Computed values

r2SCAN with HSE06 band edges run on tetragonal barium titanate, Sn at the Ba position (remark: the perfect host is probably unstable at 0 K; a charge may not be stable; the host's gap is unsure) finished: transition level above valence band (+2/+1) = 1.44 eV, transition level below conduction band (+2/+1) = 1.86 eV, transition level above valence band (+1/0) = 1.67 eV, transition level below conduction band (+1/0) = 1.64 eV
LAK on r2SCAN geometries run on underdense amorphous InGaZnO₄ of density 4.75 g/cm³, Ga atom (bonded to 4 O at 1.83 to 1.88 Å), pristine structure from quench run 5 (remark: such values missed their lab check; a learned potential made the glass) finished: quadrupole coupling C_Q of ⁷¹Ga = -20.3 MHz
DFT (r2SCAN) run on monoclinic hafnium oxide, S at the O position paired with a H interstitial defect, charge +3, at a 3-fold site of O, C1 symmetry, local vibrational mode: the 2nd highest of 2, a bend or wag of H across its bond to O finished: harmonic wavenumber = 928 cm-1, harmonic wavenumber (¹⁸O in place of ¹⁶O at an O 0.98 Å from the defect's H) = 926 cm-1
r2SCAN + a Boltzmann size-effect model run on Be₂Nb₃ in No. 127, (110) single crystal, transport along [001], fully diffuse surface scattering (p = 0) (remark: not checked against measurements; its bulk resistivity comes from a calculation that missed its lab check) finished: thin-film resistivity at 295 K (5 nm thick) = 34.0 μΩ cm, thin-film resistivity at 295 K (10 nm thick) = 31.5 μΩ cm, thin-film resistivity at 295 K (20 nm thick) = 30.3 μΩ cm
DFT (r2SCAN) run on diamond-cubic germanium, P on a lattice site paired with Si on a lattice site, at the measured lattice, charge +1, atom: Si with 1 P at 2.35 Å and 3 Ge at 2.42 Å, part of the defect finished: Bader charge of Si (ground state) = 0.59 e
r2SCAN+rVV10 run on a shorted capacitor of polar (Pca21) Hf0.5Zr0.5O2 (001) between Co-ended CoSi2(001) electrodes, 8 cation planes thick, ordered alloy, fluorite-type CoSi2 strained to fit the film, abrupt single-domain model, polarization counted from cubic fluorite, polarized from bottom to top, with one O moved from the film's outermost layer into the electrode at the top interface, one per 53 Å², neutral cell, planes counted from the interface that the polarization points away from (remark: not checked against measurements; the electrode is strained by up to 5.1%) finished: mean cation Bader charge in cation plane 7 = 2.66 e, mean cation Bader charge in cation plane 8 = 2.31 e
r2SCAN+rVV10 on rescaled rev-vdW-DF2 geometries run on aluminum replacing one titanium atom 4.5 Å below the silicon-terminated (021) face of C49-TiSi₂, axes a < c < b (remark: the same calculation in rev-vdW-DF2 missed its lab check on pure metals; the real surface would probably be partly covered by its own adatoms; metastable, as a structure with a displaced host atom lies lower) finished: substitution energy (Al taken from solid Al, Ti returned to solid Ti) = 3.66 eV
DFT (r2SCAN) run on an extra Cu atom in amorphous Si2N2O, charge +1, mean over cells' lowest sites (remark: a learned potential made the glass; the guest binds to a flaw of the glass in some cells) finished: Bader charge of Cu = 0.62 e, net spin moment = 0 μB
detailed balance with unit sticking on optB88-vdW//rev-vdW-DF2 run on H₂O adsorbed on the (110) facet of Al₃Ta with Al as the terminating layer (remark: the same calculation in rev-vdW-DF2 missed its lab check on binding energies) finished: log10 of the desorption rate constant in s⁻¹ (200 °C) = 9.9, log10 of the desorption rate constant in s⁻¹ (300 °C) = 10.7, log10 of the desorption rate constant in s⁻¹ (400 °C) = 11.3
transition-state theory on ωB97M-V//r2SCAN+rVV10 run on Si(100)-(2×1):Cl with one Cl per dimer atom, methylsilane adsorbed, surface cell area 1.18 nm², p = 10 Pa (remark: not checked against measurements) finished: log10 of the equilibrium fractional coverage by the intact molecule, ignoring reactions (250 °C) = -8.9
r2SCAN with semicore states run on amorphous phase of In-Ga-Zn-O with 2:1:1 cation stoichiometry, In atom (bonded to 5 O at 2.09 to 2.17 Å), pristine structure from quench run 1 (remark: such values missed their lab check, which had only other elements; a learned potential made the glass) finished: quadrupole coupling C_Q of ¹¹⁵In = 394 MHz
r2SCAN on r2SCAN+rVV10 geometries run on bare Mo(110), Al atom (in C2H6Al; bonded to 2 C, and to 3 Mo of the surface) of reacted AlMe2Cl (split into C2H6Al (on Mo) and Cl (on Mo)), coverage 0.89 per nm² (remark: other products may be lower) finished: Bader charge of Al (ground state) = 1.64 e, Bader charge of Al (with the core hole, counting its charge) = 0.82 e, adsorbate's gain of Bader electrons with the core hole (which overstates the charge transfer) = 1.53